First-principles data

compound & symmetry & functional & result \\
\hline
orthorhombic NaCHN$_{4}$·H$_{2}$O & Pmma, orthorhombic & r²SCAN+rVV10 & incompressibility 30 GPa \\
C8H7IO2Ru & P-1 & hybrid DFT (HSE06) & theoretical electronic band gap 3.4 eV \\
orthorhombic Y$_{6}$Mg$_{5}$Ga & Cmmm, orthorhombic & DFT (r2SCAN) & stiffness matrix element C$_{44}$ 49.7 GPa; stiffness matrix element C$_{55}$ 48.3 GPa; stiffness matrix element C$_{66}$ 15.3 GPa \\
orthorhombic ScGa$_{5}$ & Cmmm, orthorhombic & DFT (r2SCAN) & unscreened Drude plasma frequency ħω_p 6.73 eV; unscreened plasma energy (minimum over polarisation directions) 6.07 eV; energy of the lowest plasmon mode 14.26 eV; plasmonic quality factor −ε$_{1}$/ε$_{2}$ at 633 nm 0.66; solar absorptance α$_{s}$ (opaque) 22 %; VLT (10 nm film) 10 % \\
Ti$_{3}$InC$_{2}$ MAX phase & - & DFT (r2SCAN) & wavelength of the dip in R(λ) 520 nm; reflectance at the local minimum of the reflection spectrum 47 % \\
orthorhombic RuSb$_{2}$Te & Immm, orthorhombic & r²SCAN+rVV10 & reflectance at 450 nm 51 %; reflectance at 550 nm 51 %; reflectance at 633 nm 49 %; reflectance at 650 nm 49 % \\
SrAgAlF6 & P-31c & DFT (r2SCAN) & average Bader volume per Ag atom 20.4 Å³; average Bader volume per Sr atom 17.9 Å³; average Bader volume per Al atom 3.0 Å³; average Bader volume per F atom 15.0 Å³ \\
monoclinic Y$_{2}$NiPdO$_{6}$ & P2$_{1}$/c, monoclinic & r²SCAN+U shifted to the HSE06 gap & n (λ = 589 nm, E nearly ⊥ ab) 2.58; index of refraction at 589 nm along a principal axis tilted 7° from a 2.60; b-axis refractive index at 589 nm 2.67 \\